Simulation summary

crystal; case; method; remark; result
TiO2 in the rutile structure with Al on 2 of the Ti sites and 1 O site left vacant in 8 formula units; +2% biaxially strained (101) film, most stable arrangement identified, space group P1, axes as in ideal rutile, single-domain state at constant strain and 0 K; DFT (LDA); "the same calculation in r2SCAN+rVV10 missed its lab check; undoped rutile TiO2 comes out much too soft"; "mean static permittivity 45.8; static permittivity normal to the film 62.5; static permittivity along a 28.5; static permittivity along b 29.4; static permittivity along c 79.6"
6.25 cat.% Y + 6.25 cat.% Sc co-doped tetragonal ZrO2 (P42/nmc) with compensating O vacancies on 3.12% of O sites; fully relaxed, single Zr28Y2Sc2O62 SQS; DFT-HSE06; "the same calculation in r2SCAN+rVV10 missed its lab check; the tetragonal cell is distorted, and is tetragonal only on average"; "mean static permittivity (at fixed strain) 30.2; lowest principal static permittivity (at fixed strain) 27.3; middle principal static permittivity (at fixed strain) 27.6; highest principal static permittivity (at fixed strain) 35.8"
Mg-doped rutile TiO2 (1 Mg on Ti sites and 1 on interstitial sites per 16 f.u.); energetically preferred among the configurations studied, no residual stress, space group No. 8 (Cm), a ≤ b (ideal rutile host axes), monodomain at 0 K with strain held fixed; r²SCAN+rVV10 with PBEsol's Born charges and ε∞; "this method missed its lab check; the rutile cell can't hold a distortion that may lower it; undoped rutile TiO2 comes out much too soft"; "mean static permittivity 69.3; static permittivity along a 63.4; static permittivity along b 60.9; static permittivity along c 83.5"
polar orthorhombic (Pca21) Hf0.25Zr0.75O2; stress-free, one quasi-random Zr24Hf8O64 cell; DFT-r2SCAN; -; "mean static permittivity (at fixed strain) 24.7; static permittivity along the long axis a (at fixed strain) 21.2; static permittivity along b (at fixed strain) 26.9; static permittivity along the polar axis c (at fixed strain) 26.0"
Hf0.5Zr0.5O2 with the monoclinic P21/c structure and dual cation substitution by Ca (6.25%) and Nb (12.5%); fully relaxed, single Hf13Zr13Nb4Ca2O64 SQS; DFT-r2SCAN; -; "mean static permittivity (at fixed strain) 20.3; lowest principal static permittivity (at fixed strain) 16.4; middle principal static permittivity (at fixed strain) 21.2; highest principal static permittivity (at fixed strain) 23.2"
vacancy-compensated Gd-doped Hf0.5Zr0.5O2 (monoclinic, P21/c) with 12.5% Gd on cation sites and 3.12% vacancies on O sites; lattice-matched to the polar phase's (001) plane under +2% biaxial strain, own minimum-energy orientation, cation disorder from a single Hf14Zr14Gd4O62 SQS; DFT (LDA); not checked against measurements; "mean static permittivity (at fixed strain) 18.3; static permittivity normal to the film (at fixed strain, with its long axis in the film's plane and its twofold axis in the film's plane) 20.4; mean optical permittivity 4.99; lowest principal static permittivity (at fixed strain) 15.9; middle principal static permittivity (at fixed strain) 18.5; highest principal static permittivity (at fixed strain) 20.4"
HfO2:La (Pca2₁, 12.5% cation-site substitution, 3.12% of O sites vacant for charge balance); (111) film, in-plane biaxial strain 0%, a single quasi-random Hf28La4O62 configuration; DFT-r2SCAN; not checked against measurements; "mean static permittivity (at fixed strain) 24.5; static permittivity normal to the film (at fixed strain) 23.8; mean optical permittivity 4.64; static permittivity along the long axis a (at fixed strain) 23.2; static permittivity along b (at fixed strain) 24.6; static permittivity along the polar axis c (at fixed strain) 25.8"
ZrO2:Gd (Pca2₁, 6.25% cation-site substitution, 1.56% of O sites vacant for charge balance); (001) film, in-plane biaxial strain +2%, a single quasi-random Zr30Gd2O63 configuration; r²SCAN+rVV10; not checked against measurements; "mean static permittivity (at fixed strain) 28.4; static permittivity normal to the film (at fixed strain) 31.9; mean optical permittivity 4.97; static permittivity along the long axis a (at fixed strain) 22.4; static permittivity along b (at fixed strain) 31.0; static permittivity along the polar axis c (at fixed strain) 31.9"
t-phase Hf0.25Zr0.75O2 (P42/nmc) with 3.12% Ca (cation-site basis) and 1.56% compensating O vacancies (O-site basis); fully relaxed, single Zr24Hf7CaO63 SQS; r²SCAN+rVV10; this method missed its lab check; "mean static permittivity (at fixed strain) 49.6; lowest principal static permittivity (at fixed strain) 19.9; middle principal static permittivity (at fixed strain) 60.4; highest principal static permittivity (at fixed strain) 68.4"
superlattice of alternating rutile TiO2 and ZrO2 layers in the (001) orientation; 5 and 1 cation planes in turn, stress-free, space group Cmcm, the ideal rutile cell's axes a ≤ b, single domain at 0 K and fixed strain; DFT-PBEsol; "the same calculation in r2SCAN+rVV10 missed its lab check; the rutile cell can't hold a distortion that may lower it; a very soft mode makes the permittivity uncertain normal to the layers; functionals disagree over twofold along one direction; undoped rutile TiO2 comes out much too soft"; "mean static permittivity 600; static permittivity normal to the layers 1590; static permittivity along a 110; static permittivity along b 110; static permittivity along c 1590"
HfO2 in the polar orthorhombic Pca2_1 structure with Y replacing 6.25% of the cations and O vacancies on 1.56% (compensating) and 3.12% (uncompensated) of the O sites; fully relaxed, single Hf30Y2O61 SQS; DFT-PBEsol; "not checked against measurements; an electronic state is unsure"; "mean static permittivity (at fixed strain) 22.4; mean optical permittivity 5.53; static permittivity along the long axis a (at fixed strain) 20.2; static permittivity along b (at fixed strain) 24.0; static permittivity along the polar axis c (at fixed strain) 22.9"
monoclinic (P21/c) Hf0.75Zr0.25O2 with uncompensated vacancies on 1.56% of the O sites; stress-free, one quasi-random Hf24Zr8O63 cell; DFT-PBEsol; not checked against measurements; "mean static permittivity (at fixed strain) 18.8; mean optical permittivity 5.22; lowest principal static permittivity (at fixed strain) 15.3; middle principal static permittivity (at fixed strain) 19.4; highest principal static permittivity (at fixed strain) 21.7"
12.5 cat.% La + 6.25 cat.% Ce co-doped tetragonal HfO2 (P42/nmc) with compensating O vacancies on 3.12% of O sites; fully relaxed, single Hf26La4Ce2O62 SQS; DFT-PBEsol; "the same calculation in r2SCAN+rVV10 missed its lab check; the tetragonal cell is distorted, and is tetragonal only on average; the cell is held, and may deform if free"; "mean static permittivity (at fixed strain) 29.1; lowest principal static permittivity (at fixed strain) 26.2; middle principal static permittivity (at fixed strain) 30.0; highest principal static permittivity (at fixed strain) 31.1"
vacancy-compensated Gd-doped HfO2 (monoclinic, P21/c) with 6.25% Gd on cation sites and 1.56% vacancies on O sites; lattice-matched to the polar phase's (111) plane under 0% biaxial strain, own minimum-energy orientation, cation disorder from a single Hf30Gd2O63 SQS; DFT (LDA); "not checked against measurements; the monoclinic phase is strongly distorted"; "mean static permittivity (at fixed strain) 25.3; static permittivity normal to the film (at fixed strain, with its long axis at about 55° to the film's normal, its twofold axis at about 55° to the film's normal and the normal within its acute angle) 23.5; mean optical permittivity 4.94; lowest principal static permittivity (at fixed strain) 17.3; middle principal static permittivity (at fixed strain) 23.1; highest principal static permittivity (at fixed strain) 35.4"
vacancy-compensated P42/nmc ZrO2 with 6.25 cation% La and 1.56% of the O sites empty (dopants filling adjacent cation layers in sequence, layer normal along c of the polar phase); Zr30La2O63 periodic cell, no epitaxial constraint, relaxed lattice; DFT-HSE06; the same calculation in r2SCAN+rVV10 missed its lab check; "mean static permittivity (at fixed strain) 45.3; lowest principal static permittivity (at fixed strain) 21.7; middle principal static permittivity (at fixed strain) 53.2; highest principal static permittivity (at fixed strain) 61.1"
vacancy-compensated Y-doped ZrO2 (monoclinic, P21/c) with 6.25% Y on cation sites and 1.56% vacancies on O sites; lattice-matched to the polar phase's (001) plane under +1% biaxial strain, own minimum-energy orientation, cation disorder from a single Zr30Y2O63 SQS; DFT-r2SCAN; not checked against measurements; "mean static permittivity (at fixed strain) 20.5; static permittivity normal to the film (at fixed strain, with its long axis along the film's normal and its twofold axis in the film's plane) 17.3; mean optical permittivity 4.78; lowest principal static permittivity (at fixed strain) 17.1; middle principal static permittivity (at fixed strain) 21.9; highest principal static permittivity (at fixed strain) 22.5"
tetragonal (P42/nmc) HfO2 with C on 6.25% of the cation sites; stress-free, one quasi-random Hf30C2O64 cell; DFT (LDA); "the same calculation in r2SCAN+rVV10 missed its lab check; the tetragonal cell is distorted, and is tetragonal only on average; the cell is held, and may deform if free"; "mean static permittivity (at fixed strain) 26.6; lowest principal static permittivity (at fixed strain) 21.7; middle principal static permittivity (at fixed strain) 26.2; highest principal static permittivity (at fixed strain) 31.8"
(La, Nb)-codoped t-ZrO2 (P42/nmc) with dopants on 6.25% and 6.25% of cation sites, respectively; lattice-matched to the polar phase's (001) plane under 0% biaxial strain, own minimum-energy orientation, cation disorder from a single Zr28La2Nb2O64 SQS; DFT-PBEsol; the same calculation in r2SCAN+rVV10 missed its lab check; "mean static permittivity (at fixed strain) 53.5; static permittivity normal to the film (at fixed strain, with its fourfold axis in the film's plane) 65.6; lowest principal static permittivity (at fixed strain) 21.7; middle principal static permittivity (at fixed strain) 65.5; highest principal static permittivity (at fixed strain) 73.3"
tetragonal (P42/nmc) ZrO2 with C on 3.12% of the cation sites; stress-free, one quasi-random Zr31CO64 cell; DFT (LDA); "the same calculation in r2SCAN+rVV10 missed its lab check; the cell is held, and may deform if free"; "mean static permittivity (at fixed strain) 38.2; lowest principal static permittivity (at fixed strain) 23.2; middle principal static permittivity (at fixed strain) 43.8; highest principal static permittivity (at fixed strain) 47.6"
polar orthorhombic (Pca21) HfO2 with Co on 9.38% of the cation sites and compensating vacancies on 4.69% of the O sites; stress-free, one quasi-random Hf29Co3O61 cell; r²SCAN+rVV10; -; "mean static permittivity (at fixed strain) 21.7; static permittivity along the long axis a (at fixed strain) 18.7; static permittivity along b (at fixed strain) 22.4; static permittivity along the polar axis c (at fixed strain) 24.1"
polar orthorhombic Hf0.5Zr0.5O2 whose cation sites are 3.12% La and 3.12% Gd, with 1.56% of the O sites vacant to compensate; fully relaxed, single Hf15Zr15LaGdO63 SQS; DFT-PBEsol; -; "mean static permittivity (at fixed strain) 24.8; static permittivity along the long axis a (at fixed strain) 21.8; static permittivity along b (at fixed strain) 26.4; static permittivity along the polar axis c (at fixed strain) 26.1"
Sr-site-substituted SrTiO3 in the perovskite structure (1 Ba per 4 f.u.); (110) film at -2% biaxial strain, space group Pmm2, pseudocubic axes a ≤ b, single domain at 0 K and fixed strain; DFT (LDA); "the same calculation in r2SCAN+rVV10 missed its lab check; functionals disagree over twofold along one direction; functionals disagree on how polar it is; for one orientation of the dopants; the cell is polar, so this may be a frozen ferroelectric's response; omits the quantum motion that keeps real SrTiO3 non-polar"; "mean static permittivity 331; static permittivity normal to the film 419; static permittivity along a 441; static permittivity along b 441; static permittivity along c 109"
tetragonal (P42/nmc) Hf0.5Zr0.5O2 with Al on 12.5% of the cation sites and compensating vacancies on 3.12% of the O sites; clamped to the polar phase's (111) plane at +2% biaxial strain, in its own lowest orientation, one quasi-random Hf14Zr14Al4O62 cell; r²SCAN+rVV10; "this method missed its lab check; the tetragonal cell is distorted, and is tetragonal only on average"; "mean static permittivity (at fixed strain) 27.4; static permittivity normal to the film (at fixed strain, with its fourfold axis at about 55° to the film's normal) 23.0; lowest principal static permittivity (at fixed strain) 19.8; middle principal static permittivity (at fixed strain) 28.7; highest principal static permittivity (at fixed strain) 33.7"
polar orthorhombic (Pca21) Hf0.5Zr0.5O2 with Lu on 6.25% of the cation sites and compensating vacancies on 1.56% of the O sites; (111) film at -2% biaxial strain, one quasi-random Hf15Zr15Lu2O63 cell; DFT-PBEsol; not checked against measurements; "mean static permittivity (at fixed strain) 22.9; static permittivity normal to the film (at fixed strain) 23.6; mean optical permittivity 5.26; static permittivity along the long axis a (at fixed strain) 19.9; static permittivity along b (at fixed strain) 24.2; static permittivity along the polar axis c (at fixed strain) 24.5"